First-principles data

At the DFT-r2SCAN level, enargite-type copper selenophosphate shows a B/G of 2.28, a longitudinal sound velocity v_L of 4.56 km s⁻¹, a speed of sound (transverse waves) of 2.40 km s⁻¹, a v_m of 2.68 km s⁻¹, a Debye temperature (Θ_D) of 292 K and a minimum lattice thermal conductivity of 0.70 W/m-K.
According to DFT-r2SCAN, tetragonal CoMnHf2 (P4/mmm) has a N(E_F) with SOC of 0.46 per eV per atom and a SOC-corrected cohesive energy of 5.20 eV per atom.
According to r2SCAN+rVV10, tetragonal Bi2Sr4N (I4/mmm) has a C11 of 74.3 GPa, a C12 of 21.5 GPa, a C13 of 24.2 GPa, a C33 of 76.1 GPa, a C44 of 14.3 GPa and a C66 of 29.2 GPa.
At the r2SCAN+U level, monoclinic Sn2Mn3Co3O16 (Cm) shows a largest sphere-integrated spin magnetic moment of 2.63 Bohr magnetons.
At the DFT-r2SCAN level, Ca2Pd4GaSn3 (P-4m2) shows a ⟨q_Bader⟩(Ca) of 1.45 e, a ⟨q_Bader⟩(Pd) of -0.91 e, a ⟨q_Bader⟩(Ga) of 0.20 e and a ⟨q_Bader⟩(Sn) of 0.18 e.
At the r2SCAN+rVV10 shifted to the HSE06 gap level, monoclinic PdHgTl2Cl6 (C2/m) shows a direct absorption onset at α = 1 μm⁻¹ of 2.84 eV, a calculated absorption edge offset above E_g of 0.17 eV, a direct absorption onset at α = 10 μm⁻¹ of 2.88 eV, a direct absorption coefficient at 589 nm of 0.00 per μm and a maximum theoretical PV efficiency for a 0.5-micrometer-thick absorber (direct absorption only) of 5.9 %.
According to r2SCAN+U+rVV10 shifted to the HSE06 gap, monoclinic SnMnPb2Cl8 (P2/m) has a direct absorption onset at α = 1 μm⁻¹ of 4.00 eV, a calculated absorption edge offset above E_g of 0.32 eV, a direct absorption onset at α = 10 μm⁻¹ of 4.11 eV, a direct absorption coefficient at 589 nm of 0.00 per μm and a maximum theoretical PV efficiency for a 0.5-micrometer-thick absorber (direct absorption only) of 0.0 %.
According to r2SCAN+rVV10, 1T'-tungsten(IV) telluride (P21/m) has a distance between the nearest tungsten and tellurium atoms of 2.71 Å.
According to DFT-r2SCAN, tetragonal Zn2Ni9Sc (P4/mmm) has a ⟨q_Bader⟩(Sc) of 1.50 e, a ⟨q_Bader⟩(Ni) of -0.23 e and a ⟨q_Bader⟩(Zn) of 0.31 e.
According to DFT-r2SCAN, trigonal Rb3AmP2O8 (P-3m1) has a formation energy from the elements of -2.7 eV per atom.
At the DFT-r2SCAN level, orthorhombic Ni2TaZr (Amm2) shows a C11 of 269 GPa, a C12 of 159 GPa, a C13 of 145 GPa, a C22 of 242 GPa, a C23 of 121 GPa and a C33 of 273 GPa.
At the DFT-r2SCAN level, triclinic CrLa6Ge2S14 (P1) shows a m_h* at 24° from [10−1] of 32 m_0, an effective mass of holes at 25° to the bc-plane normal of 35 m_0 and a hole effective mass m_h* at 2° from [010] of 39 m_0.
According to DFT-r2SCAN, the 193Ir Mössbauer spectrum of tetragonal PdIrBa2Ge (P4/nmm) has an Ir isomer shift relative to Ir metal of -0.52 mm/s.
At the r2SCAN+rVV10 level, Rh2SbTe2 (P63/mmc) shows a CIE 1976 lightness of 77, a colour parameter a* of 2, a b* of 5 and a C* (CIELAB color) of 6.
At the r2SCAN+rVV10 level, monoclinic Th2LaK3Te6 (C2/m) shows a N(E_F) with SOC of 0.57 per eV per atom.
At the DFT-r2SCAN level, orthorhombic RbCsAs2P (Fmmm) shows an E_g (r2SCAN, no SOC) of 0.74 eV.
At the DFT-r2SCAN level, rhombohedral RbScSe2O7 (R-3m) shows a distance between the nearest selenium and oxygen atoms of 1.61 Å, a distance between the nearest scandium and oxygen atoms of 2.05 Å and a distance between the nearest rubidium and oxygen atoms of 3.11 Å.
According to DFT-r2SCAN, tetragonal Sc2Sr2Ge2O (I4/mmm) (remark: metallic, and in good metals electrons carry most of the heat) has a B/G of 1.27, a longitudinal sound velocity v_L of 5.32 km s⁻¹, a speed of sound (transverse waves) of 3.29 km s⁻¹, a v_m of 3.63 km s⁻¹, a Debye temperature (Θ_D) of 383 K and a minimum lattice thermal conductivity of 0.83 W/m-K.
At the DFT-HSE06 level, orthorhombic Lu2SrSe4 (Pnma) shows a calculated smallest direct band-gap energy E_g,dir of 2.17 eV and a calculated E_g (with SOC) of 2.09 eV.
According to DFT-r2SCAN, tetragonal GaZnY2 (P4/mmm) has a PDOS(E_F) of yttrium 4d orbitals per eV per atom of Y of 1.06, a PDOS(E_F) of zinc 3d orbitals per eV per atom of Zn of 0.018, a PDOS(E_F) of gallium 4s orbitals per eV per atom of Ga of 0.024 and a PDOS(E_F) of gallium 4p orbitals per eV per atom of Ga of 0.27.
At the DFT-r2SCAN level, tetragonal Rh3MnY2Ge4 (P-4m2) shows a C11 of 172 GPa, a C12 of 96.6 GPa, a C13 of 116 GPa, a C33 of 192 GPa, a C44 of 50.7 GPa and a C66 of 32.4 GPa.
At the DFT-r2SCAN level, tetragonal GaTiMg2 (P4/mmm) shows an ω_p of 2.51 eV, a root mean square (RMS) electron velocity on the Fermi surface of 4.46 ×10⁵ m/s, a ρ_0 × λ of 38.7 ×10⁻¹⁶ Ω m², a minimum unscreened plasma frequency of 1.53 eV, a max. plasma freq. of 2.87 eV and a ρ_0λ along the best axis of 31.2 ×10⁻¹⁶ Ω m².
At the DFT-HSE06 level, monoclinic UCu2Na2S4 (C2/m) shows a calculated energy band gap of 2.0 eV.
At the r2SCAN+U level, monoclinic Ga2CoF9 (C2/m) shows a Weiss constant θ of -47 K.